Simulation summary

## AlMe2Cl adsorbed on fluorinated monoclinic HfO2(-111), with 18.3 F per nm², coverage 0.76 per nm², intact
r2SCAN+rVV10 results
remark: the surface is metastable, as it has a lower form; a bond of the surface opens
shortest bond from adsorbate Cl to surface Hf: 2.66 Å
shortest bond from adsorbate Al to surface F: 1.85 Å
largest change in Al-Cl bond length on adsorption: 0.198 Å